Zn4Se2STe in Pmm2 was studied in r2SCAN, where its volume equals 23.2 Å³ per atom. rutile-type zirconium dioxide (100) (4.9 Å thick film) was studied in PBEsol, where its surface energy equals 1.21 J/m². Experimentally, ZrO2 (monoclinic, P21/c) has a mean surface energy of 1.9 J/m² (surface enthalpy, derived from experimental data). The neutral Al self-interstitial (Al_i) in monoclinic SrCaZr2Al8 in Cm (supercell of 36 atoms) was studied in r2SCAN+SOC, where its density of states within about 0.4 eV of the Fermi level equals 0.379 states/eV per atom. orthorhombic HInO2 (100) in Pmn2_1 (8.3 Å thick film) was studied in PW91 (remark: doubtful: it includes the strain energy of another functional's geometry), where its surface energy equals 1.28 J/m². Within PBE+D3(BJ), a sheet of 3R-NbS2 in R3m (1 layer) is found to have a cleavage energy of 0.55 J/m². Within PBE, tetragonal PbSi2Ge3 (100) in I-4m2 (8.2 Å thick film) is found to have a surface energy of 0.72 J/m². A neutral Ti vacancy (VTi) in monoclinic TiNbMoSi6 in P2 (relative to the pure elements, supercell of 36 atoms) was studied in PBEsol, where its formation energy equals 3.76 eV. monoclinic MgZn2O3 (100) in C2/m (4.5 Å thick film) was studied in SevenNet-l3i5 (machine-learned potential), where its surface energy equals 1.78 J/m².